Formula & Space group & System & Theory & Remark & Magnetocrystalline anisotropy (positive for an easy axis) [meV/atom] & Magnetocrystalline anisotropy per volume (positive for an easy axis) [MJ/m³] \\
\hline
Pt4NiHg & P4/mmm & on the lattice of Pt4NiZn & DFT-PBEsol & doubtful & -0.063 & -0.720 \\